Calculated properties

At the HSEsol level, SnBi₂₄GeO₄₀ (P23, No. 195) shows a computed band gap E_g of 3.52 eV.
According to r2SCAN+rVV10, Bi8S3 (R-3m) has a compression modulus of 37 GPa.
At the HSE level, ZrSr₆O₈ (Fm-3m, No. 225) shows a computed band gap E_g of 5.37 eV.
According to GGA-PBEsol, a (11-20)-oriented Bi₆SbO₁₂ surface (R-3, No. 148) has an E_surf of 0.29 J m⁻².
According to HSE, Na3AlTe3 (P21/c) has a computed band gap E_g of 2.90 eV.
At the r2SCAN+rVV10 level, a (001)-oriented Sc₃Na₂Te₆ surface (C2/m, No. 12) shows a work function φ of 3.35 eV.
At the r2SCAN+rVV10 level, HgMg₁₁Ba (C2/m, No. 12) shows a ΔE_f of -0.10 eV per atom.
According to a hydrogen-like model (on r2SCAN+rVV10's band mass), Tl on Zn's site in HgZn2Se3 (Cc) (remark: a hydrogen-like estimate) has a defect donor level below the conduction band edge of 0.01 eV and a trap depth of the deepest defect level, relative to the nearest band edge of 0.01 eV.
At the r2SCAN+U level, a (10-14)-oriented CeNiB₂O₆ surface (R-3, No. 148) (against: water) shows a semi-local DFT ionization potential (IP) of 6.79 eV and an EA (semi-local DFT) of 5.25 eV.
According to r2SCAN+U, scaled to measurement, KMg₄P₃O₁₂ (Pnnm, No. 58) has a r²SCAN+U emission energy E_em of Mn²⁺ of 1.98 eV.
At the r²SCAN level, V₃GeN (Cmcm, No. 63) shows a ΔE_f of -0.80 eV per atom.
At the r2SCAN+rVV10 level, OsSn₇Zn₈Cu₈Ag₈Se₃₂ (I-4, No. 82) shows a ΔE_f of -0.39 eV per atom.